| formula | case | theory | remark | result |
|---|---|---|---|---|
| bismuth at the coincidence boundary joining the (110) planes of molybdenum and body-centred cubic tantalum | area per solute 0.63 nm², surface cell ratio 9:8, relative rotation 19.5°, residual Ta strain 1.1% / 1.1% | r²SCAN | not checked against measurements; an idealized interface, with no sites tried inside the Ta; an atom of the conductor has entered the other material | free-surface segregation energy in molybdenum, solute on the Mo fracture surface, referenced to a bulk substitutional site (negative if bound) -5.22 eV |
| Ar at the Σ5 (310)[001] symmetric tilt grain boundary in bcc Mo | one solute atom per 0.78 nm² | r²SCAN | not checked against measurements | segregation energy to the free surface, referenced to a substitutional solute in bulk Mo, most favourable site on either fracture surface (negative favours segregation) -8.62 eV |
| Ag at the coincidence interface of Mo(110) with Si-terminated 3C-SiC(111) | one solute atom per 0.84 nm², matched at 6:5 surface cells, rotated by 19.5°, SiC strained by 2.3% and 0.2% | r²SCAN | not checked against measurements; an idealized interface, with no sites tried inside the SiC | free-surface segregation energy in molybdenum, solute on the Mo fracture surface, referenced to a bulk substitutional site (negative if bound) -1.96 eV |
| interfacial W in the Mo(110)/two-layer graphene coincidence supercell | one solute atom per 1.12 nm², matched at 16:22 surface cells, rotated by 6.2°, graphene strained by -0.1% and -2.6% | r²SCAN+rVV10 | not checked against measurements; an idealized interface, with no sites tried inside the graphene | free-surface segregation energy from a substitutional site in bulk Mo (negative if bound) (solute on the graphene fracture surface) 7.78 eV |